{"formula": "free-standing (111) slab of polar orthorhombic (Pca21) HfO₂ with 5 cation layers", "case": "c as the polar axis, uptake of 3 H₂O per surface in a 45 Å² cell", "xc": "r²SCAN+rVV10", "remark": "this method missed its lab check; includes the effect of the field from its faces' net charge", "energy change from the bare film (per H2O taken up, negative if favorable) [eV]": -1.492}
{"formula": "free-standing (011) slab of polar orthorhombic (Pca21) ZrO₂ with 8 cation layers", "case": "polar axis [001], (1×2) surface cell of 76 Å² with 1 × (F⁻ adsorbed on the P+ surface, F substituted for O on the P− surface)", "xc": "PBEsol on r²SCAN+rVV10 geometries", "remark": "not checked against measurements; includes the effect of the field from its faces' net charge; it may have no barrier to the lower form; rough, as the bare film leaves this phase; only metastable", "energy change from the bare film (per pair of charges put on the faces, taking up HF and giving off H2O, negative if favorable) [eV]": -0.192}